First-principles data

r2SCAN+rVV10 gives C9H6O (P212121, no. 19) a nearest neighbours (C–H) of 1.08 Å, a nearest neighbours (C–C) of 1.21 Å and a nearest neighbours (C–O) of 1.22 Å.
r2SCAN+rVV10 predicts that C17H13N3O (P-1, no. 2) has a nearest neighbours (H–N) of 1.02 Å, a nearest neighbours (C–H) of 1.08 Å, a nearest neighbours (C–N) of 1.16 Å, a nearest neighbours (C–O) of 1.33 Å and a nearest neighbours (C–C) of 1.36 Å.
r²SCAN gives BaIn2Ga2 (I4/mmm) a nearest neighbours (Ga–Ga) of 2.55 Å, a nearest neighbours (In–Ga) of 2.85 Å and a nearest neighbours (Ba–Ga) of 3.62 Å.
r2SCAN+U gives VP4O12 (C2/c) a nearest neighbours (P–O) of 1.45 Å and a nearest neighbours (V–O) of 1.88 Å.
r2SCAN+U predicts that CsRb2V3F12 (P-1) has a nearest neighbours (V–F) of 1.87 Å, a nearest neighbours (Rb–F) of 2.71 Å and a nearest neighbours (Cs–F) of 2.83 Å.
r²SCAN gives LiSrPdAs2 (I-4m2, no. 119) a nearest neighbours (As–As) of 2.52 Å, a nearest neighbours (Li–As) of 2.57 Å, a nearest neighbours (Pd–As) of 2.57 Å and a nearest neighbours (Sr–As) of 3.29 Å.
r2SCAN+rVV10 predicts that TlErP2Se6 (P21, no. 4) has a nearest neighbours (P–Se) of 2.13 Å, a nearest neighbours (Er–Se) of 2.92 Å and a nearest neighbours (Tl–Se) of 3.21 Å.
r²SCAN predicts that Ba2Ca6Ir (Fm-3m, no. 225) has a nearest neighbours (Ca–Ir) of 2.78 Å and a nearest neighbours (Ba–Ca) of 4.10 Å.